Computed values

crystal  symmetry  case  theory  remark  result
Co9Zr2Hf  No. 166  +1% biaxial strain in the (0001) plane  MACE-MPA-0 (machine-learned potential)  -  strain energy 2.487 meV/atom; mean in-plane stress σ∥ (positive = tensile) 2.917 GPa
In5C3N  P63mc  +1.5% biaxial strain in the (10-10) plane  PBEsol  -  strain energy 3.624 meV/atom; mean in-plane stress σ∥ (positive = tensile) 2.561 GPa
RuTiBr6  No. 162  +0.5% biaxial strain in the (0001) plane  rev-vdW-DF2  -  strain energy -0.012 meV/atom; mean in-plane stress σ∥ (positive = tensile) 0.153 GPa
stannite-type ZnCu2SiTe4  -  +2.4% biaxial strain in the (001) plane, other dimensions held  r2SCAN  -  strain energy 11.02 meV/atom; mean in-plane stress σ∥ (positive = tensile) 2.669 GPa
NpAsS  No. 129  +1.5% biaxial strain in the (001) plane  PET-OMat-S (machine-learned potential)  -  strain energy 6.296 meV/atom; mean in-plane stress σ∥ (positive = tensile) 3.203 GPa
ZnSiO3  R32  -0.5% biaxial strain in the (0001) plane  SevenNet-l3i5 (machine-learned potential)  -  strain energy 0.644 meV/atom; mean in-plane stress σ∥ (positive = tensile) -2.255 GPa
La4O3  I4/mmm  +1% biaxial strain in the (001) plane, other dimensions held  SevenNet-0 (machine-learned potential)  -  strain energy 2.973 meV/atom; mean in-plane stress σ∥ (positive = tensile) 2.332 GPa
4H-elemental silver  -  -2% uniaxial strain along [0001]  PBEsol  doubtful: the k-mesh, or the interpolation on it, may be too coarse  strain energy 3.587 meV/atom; uniaxial stress σ (positive in tension) -3.052 GPa
Zr4ZnC2Bi  No. 187  +2% biaxial strain in the (10-10) plane, other dimensions held  MACE-MPA-0 (machine-learned potential)  -  strain energy 10.37 meV/atom; mean in-plane stress σ∥ (positive = tensile) 4.422 GPa
CdMgGe  No. 216  +0.75% uniaxial strain along [111]  PBEsol  -  strain energy 0.084 meV/atom; uniaxial stress σ (positive in tension) 0.306 GPa
Ga2NiBa  No. 63  +2.25% shear strain between [001] and [010]  PET-OMat-S (machine-learned potential)  -  strain energy 0.446 meV/atom; shearing stress 0.349 GPa
In4BAs3Sb2  No. 160  +1.5% biaxial strain in the (11-20) plane  PET-OMat-S (machine-learned potential)  -  strain energy 3.783 meV/atom; mean in-plane stress σ∥ (positive = tensile) 1.384 GPa
CuCo2Zr3  No. 123  +1% biaxial strain in the (001) plane  EAM (force field)  -  strain energy 1.060 meV/atom; mean in-plane stress σ∥ (positive = tensile) 0.967 GPa
AgPtF6  No. 148  +1% uniaxial strain along [1-100]  PET-MAD-S 1.6 (machine-learned potential)  -  strain energy -0.440 meV/atom; uniaxial stress σ (positive in tension) 0.169 GPa
Bi2O3  P-421c  -0.5% uniaxial strain along [110]  r2SCAN  -  strain energy 0.162 meV/atom; uniaxial stress σ (positive in tension) -0.355 GPa
GaInB4As6  No. 8  -3% uniaxial strain along [001]  PBEsol  -  strain energy 9.515 meV/atom; uniaxial stress σ (positive in tension) -5.947 GPa
InTlHf2Sc4  No. 123  +0.75% biaxial strain in the (001) plane  PET-OMAD-S (machine-learned potential)  -  strain energy 0.377 meV/atom; mean in-plane stress σ∥ (positive = tensile) 0.365 GPa
AuPbBi  P3m1  +2% biaxial strain in the (0001) plane, other dimensions held  MS0  doubtful  strain energy 4.719 meV/atom
Ge2STe  No. 160  +1.5% biaxial strain in the (0001) plane  r2SCAN  -  strain energy 3.037 meV/atom; mean in-plane stress σ∥ (positive = tensile) 1.327 GPa
Ga2Co4FeMn  No. 160  +3.6% biaxial strain in the (11-20) plane  MACE-MPA-0 (machine-learned potential)  -  strain energy 30.63 meV/atom; mean in-plane stress σ∥ (positive = tensile) 10.52 GPa
CaAu2Sn7  I4/mmm  +2.25% uniaxial strain along [001], other dimensions held  r2SCAN  doubtful  strain energy 2.891 meV/atom
L21 AlCu2Ti  -  +1.2% biaxial strain in the (111) plane  MACE-MPA-0 (machine-learned potential)  -  strain energy 3.920 meV/atom; mean in-plane stress σ∥ (positive = tensile) 3.727 GPa
magnesium hexafluorotitanate  No. 163  +3% uniaxial strain along [0001], other dimensions held  PET-MAD-S 1.6 (machine-learned potential)  -  strain energy 3.706 meV/atom; uniaxial stress σ (positive in tension) 3.242 GPa
Ni3Mn3Fe  No. 160  -0.8% uniaxial strain along [0001]  PET-MAD-S 1.6 (machine-learned potential)  -  strain energy 0.924 meV/atom; uniaxial stress σ (positive in tension) -3.624 GPa